First-principles data

HSE06 predicts that CsRuO2 [Cmcm] has a theoretical band gap of 2.9 eV. HSE06 gives Li₂CaB₆Te₂ [Aea2] a theoretical band gap of 0.5 eV.